Simulation summary

| compound | symmetry | system | method | remark | calculated smallest direct gap [eV] | measured |
|---|---|---|---|---|---|---|
| In2GaPSb2(100) slab | I-4m2, #119 | 6.6 Å film | DFT-r2SCAN | - | 0.666 | - |
| barium zinc oxysulfide (BaZnOS) | P3m1, #156 | - | DFT (LDA) | - | 2.134 | - |
| YInI6 | C2, #5 | - | HSE06+D3 | - | 2.671 | - |
| BaAgBiSe3 | P21/m | (010) surface, 4.3 Å film | DFT-HSE06 | - | 2.469 | - |
| ordered SnS0.2Se0.8(100) slab | C2/m, #12 | 12.1 Å film | DFT (LDA) | - | 0.773 | - |
| ScIrO4 | P21/c | (001) surface, 10.5 Å film | DFT-HSE06 | doubtful | 0.274 | - |
| ordered In0.2Ga0.8As0.8Sb0.2(100) slab | Imm2, #44 | 8.3 Å film | DFT-HSE06 | - | 1.342 | - |
| ordered Cd0.2Hg0.8S0.4Se0.6 | I-4m2, #119 | - | TASK | - | 0.216 | - |
| Rb2TiBr4I2(110) slab | C2/m, #12 | 12.4 Å film | DFT (LDA) | - | 1.223 | - |
| Ga2AsBi(110) slab | I-42d, #122 | 14.9 Å film | DFT-r2SCAN | - | 0.504 | - |
| lanthanum indate (LaInO3) | P63/mmc, #194 | (11-20) slab, 7.6 Å film | DFT-HSE06 | - | 3.620 | - |
| BaAgSbSe3(010) slab | P21/m, #11 | 6.3 Å film | DFT-HSE06 | - | 1.310 | - |
| ordered Sc0.5In0.5N(11-20) slab | P3m1, #156 | 5.3 Å film | DFT-HSE06 | - | 1.813 | - |
| ordered Cd0.5Hg0.5Te(001) slab | Pnma, #62 | 12.0 Å film | HSE12s | - | 1.495 | - |
| AlSiCN | P3m1 | - | DFT-HSE06 | - | 5.397 | - |
| CsK2Br3 | Immm | - | HISS | - | 5.922 | - |
| CaAl2Te4 | - | film with its surfaces parallel to the (100) planes, about 12 Å thick (on the ordered crystal's own axes) | HSE12 | - | 2.603 | - |
| SrYAgSTe2(010) slab | Cmcm, #63 | 21.4 Å film | DFT-r2SCAN | - | 1.397 | - |
| orthorhombic silver indium selenide | - | - | HSEsol | - | 0.965 | AgInSe2 (chalcopyrite, I-42d): band gap 1.2 eV (298 K) |
| SnGe2(100) slab | C2/m, #12 | 18.9 Å film, hydrogen-capped | r2SCAN+rVV10 | - | 0.252 | - |
| SrPdF6(11-20) slab | R-3m, #166 | 3.6 Å film | HISS | - | 5.588 | - |
| molybdenum(VI) dichloride dioxide (MoO2Cl2) | Cc, #9 | two-dimensional (2D) nanosheet, 1 layer | HISS | - | 3.822 | - |
| Cd2HgSe2Te(100) slab | Imm2, #44 | 11.0 Å film | DFT-HSE06 | - | 1.469 | - |
| zinc metasilicate ilmenite(11-20) slab | - | 9.5 Å film | DFT-HSE06 | - | 4.761 | - |
| ordered GaP0.5Sb0.5(010) slab | Cm, #8 | 10.2 Å film | r2SCAN+D3(BJ) | - | 1.128 | - |
| strontium tungstate (SrWO4) | Cmc21, #36 | - | DFT-HSE06 | - | 3.901 | - |
| delafossite ScAgO2(11-20) slab | - | 8.0 Å film | optB88-vdW | - | 2.340 | - |
| RbHgBr3 | C2/m | (001) surface, 20.4 Å film | N12-SX | - | 3.429 | - |
| MgZnS2 | I-42d | (110) surface, 5.9 Å film | DFT-HSE06 | - | 3.908 | - |
| CdHgOSe(100) slab | Pca21, #29 | 10.0 Å film | HSE12s+SOC | - | 1.244 | - |
| GeSSe | P21/c, #14 | - | DFT (LDA) | - | 1.971 | - |
| Cs2PbSn2Te4(010) slab | C2/m, #12 | 8.8 Å film | DFT-HSE06 | - | 1.559 | - |